When a (100)-oriented surface of SrMg₂O₃ (Immm) (film 8.3 angstroms in thickness) is calculated with DFT-HSE06, the theoretical smallest valence-to-conduction band gap at the same k-point is 3.142 eV.